When a Cl atom (in Cl3Hf; bonded to Hf) of the adsorbed product of the step HfCl4 → HfCl3* + Cl* on bare β-Ga2O3(010) (coverage 0.73 per nm²) is calculated with r2SCAN ΔSCF on r2SCAN+rVV10 geometries (remark: its lab check passed, but had no case like this; the surface is metastable, as it has a lower form; the product may have lower forms), the BE(Cl 2p3/2) relative to E_vac of the surface prior to adsorption (single-line experimental calibration) is 205.21 eV.
We ran B2GP-PLYP-D3(BJ)//ωB97X-D3(BJ) on the gas-phase dissociation TiCl3(StBu) → TiCl3 + StBu (remark: not checked against measurements) and found that its ΔE_diss(0 K) is 3.06 eV.
We ran PBEsol ΔSCF on r2SCAN+rVV10 geometries on a surface Ru atom (bonded to H and 9 Ru; level with the adsorbate-free surface's top heavy atom; one of 2 alike) beside the adsorbed product of the step Et* → CH2=CH2* + H* (earlier: Et is adsorbed alone) on pristine Ru(0001) (coverage 0.99 × 10¹⁴ cm⁻²) (remark: the product may have lower forms) and found that its Ru 3d5/2 core-level binding energy relative to EF (calibrated against one experimental peak) is 279.67 eV and its Ru 3d5/2 BE shift from the substrate signal is -0.32 eV.
We ran r²SCAN on an O atom (bonded to 2 Ga and 1 Zn; 3.03 Å from the defect) at an O vacancy (charge 0; the missing O was bonded to 2 Ga and 1 Zn; nearest metals Ga at 1.3 Å, Ga at 1.7 Å, Zn at 2.3 Å, Ga at 3.1 Å and Zn at 3.1 Å) in amorphous In-Ga-Zn oxide (In:Ga:Zn = 1:3:6) (remark: such values missed their lab check; a learned potential made the glass) and found that its electric quadrupole coupling constant C_Q of the O-17 nucleus is 5.40 MHz and its quadrupolar asymmetry is 0.56.
When Rh(cyclo[CH₂CH₂CHCHCH₂CHCHCH]) adspecies on the (111) surface of rhodium is calculated with RPBE//rev-vdW-DF2 (remark: the same calculation in rev-vdW-DF2 missed its lab check), the formation energy (reference species: Rh(s), CH₄(g), H₂(g)) is 9.61 eV.
We ran r2SCAN+rVV10 on the etch step *Ta + *OH + HF(g) → *Ta-F + H2O(g) (HF turning OH into H2O) on amorphous Ta₂O₅ with a surface OH concentration of 4.7 × 10¹⁴ cm⁻² (at a site with one Ta that starts bonded to O at 1.88, O at 1.93, O at 1.98, O at 2.01, O at 2.02 and O at 2.14 Å, 1.27 nm² cell) (remark: one patch of a glass that a learned potential made; the surface is metastable, as it has a lower form) and found that its length of the new tantalum–fluorine bond in the reaction product is 1.93 Å.
We ran PBE0-D3(BJ)/SMD//B3LYP-D4 with no outer waters on the aqueous conversion of [ScF5(H2O)]²⁻ (octahedral, singlet) to [ScF5]²⁻ (trigonal bipyramidal, singlet) (balanced by liquid water) (remark: not checked against measurements) and found that its standard Gibbs energy change (ΔG°, 25 °C) is -4.3 kJ/mol.
When Al(C₂H₅)Br₂* → Al(C₂H₅)Br* + Br* on Al/Sc-terminated Al₃Sc(111) is calculated with r2SCAN+rVV10//rev-vdW-DF2 (remark: this method puts whole depositions too far uphill), the ΔrE for separately adsorbed species is -0.13 eV.
We ran r²SCAN on a Zn atom (bonded to 4 O; 3.19 Å from the defect) at an O vacancy holding one H (charge +1; as H on metal; the missing O was bonded to 1 In and 3 Zn; nearest metals Zn at 1.9 Å, Zn at 2.0 Å, In at 2.4 Å, Zn at 2.8 Å and Zn at 3.1 Å) in amorphous InZnO_x (In/Zn = 1/5) (remark: such values missed their lab check; a learned potential made the glass) and found that its ⁶⁷Zn C_Q is 16.0 MHz and its quadrupolar asymmetry is 0.78.
We ran r2SCAN + spin-orbit coupling on Pt2 Si3 (space group P6₃/mmc, no. 194) (r2SCAN-optimized geometry) and found that its mean Fermi velocity vF is 9.15 ×10⁵ m/s.
We ran optB88-vdW//r2SCAN+rVV10 on the reaction AlMe3 → AlMe2* + Me* (AlMe3 = trimethylaluminium) on bare Cu(111) surface (A = 0.88 nm² per cell) (remark: not checked against measurements) and found that its ΔE, separated reactants → adsorbed products is -0.69 eV.
When the electron-impact fragmentation of ZrO₂ gas into the cation ZrO⁺ and the atomic anion O⁻ is calculated with ωB97M-V//ωB97X-D3(BJ) (remark: not checked against measurements), the 0 K thermochemical limit for the reaction is 11.60 eV.
We ran r²SCAN on the F-43m GaAs host with selenium incorporated at 3.7% of the arsenic lattice positions (8.1×10²⁰ cm⁻³) (periodic neutral impurities, r2SCAN lattice of the undoped host) (remark: not checked against measurements) and found that its (EF − E_CBM)_SOC − (EF − E_CBM)_noSOC for the rigid-band pristine host with the same number of electrons is -0.001 eV.
When hydrolytic cleavage of the germanium–silicon bond of the SiGe model compound Ge(OH)₃-SiH₃ by H2O in an aqueous medium (in neat water with 3 additional explicit waters, associative route) is calculated with ωB97M-V/SMD//B3LYP-D4 (remark: this method missed its lab check; the change with temperature is unreliable; ωB97M-V's barriers for Ge and SiGe are far above those from measured etch rates), the activation free energy at 80 °C (largest rise from the reactants or any earlier minimum) is 181.2 kJ/mol, the log10 of the Eyring rate constant per bond (s⁻¹) in pure water at 80 °C is -13.9, the activation free energy at 160 °C (largest rise from the reactants or any earlier minimum) is 195.0 kJ/mol and the log10 of the Eyring rate constant per bond (s⁻¹) in pure water at 160 °C is -10.6.
When the gas-phase reaction Sc(Me-amd)3 → Sc(CH3NC(CH2)NCH3)(Me-amd) + HMe-amd (HMe-amd: N,N'-dimethylacetamidine, Me-amd: N,N'-dimethylacetamidinate) is calculated with transition-state theory on ωB97M-V//PBE0-D3(BJ) with Lindemann falloff (remark: this method missed its lab check on main-group rates; the saddle lies below the separated products), the lg(k_upper / s⁻¹) at 300 °C, 100 Pa of N₂ is -7.0.
We ran r2SCAN+rVV10 on an unsupported (110) nanosheet comprising 12 cationic layers of m-HfO₂ (P21/c) (bare surfaces) (remark: not checked against measurements) and found that its eff. coordination no., cation layer 1 from the surface, avg. of both faces is 5.3, its eff. coordination no., cation layer 2 from the surface, avg. of both faces is 6.5, its eff. coordination no., cation layer 3 from the surface, avg. of both faces is 6.7, its eff. coordination no., cation layer 4 from the surface, avg. of both faces is 6.7, its eff. coordination no., cation layer 5 from the surface, avg. of both faces is 6.8 and its eff. coordination no., cation layer 6 from the surface, avg. of both faces is 6.8.